Q: What does r2SCAN give for In substituting for Si in BaSi2 in P4332 (1 in 16)?
A: The cell parameter a is 6.796 Å, the ⟨d_NN⟩ (dopant site, 3-fold coordination) is 2.652 Å and the relative change in volume per atom is 2.480 %.

Q: What does r2SCAN give for fluorine-site chlorine in BaSrAg2Te2F2 in P4mm, tetragonal (1 in 8)?
A: The cell parameter a is 4.472 Å, the c is 9.839 Å, the ⟨d_NN⟩ (dopant site, 4-fold coordination) is 2.866 Å and the relative change in volume per atom is 2.757 %.

Task: estimate the r2SCAN result for titanium-site bismuth in Ti3InN in R-3m, rhombohedral (1 in 21).
Answer: cell parameter a 6.055 Å, c 7.302 Å, ⟨d_NN⟩ (dopant site, 2-fold coordination) 2.683 Å and relative change in volume per atom 2.999 %

Q: What does PBEsol give for hafnium-site titanium in HfGaF5 in C2/c, monoclinic (1 in 4)?
A: The cell parameter a is 9.368 Å, the cell length b is 7.527 Å, the c is 7.913 Å, the ⟨d_NN⟩ (dopant site, 6-fold coordination) is 1.883 Å and the relative change in volume per atom is -2.461 %.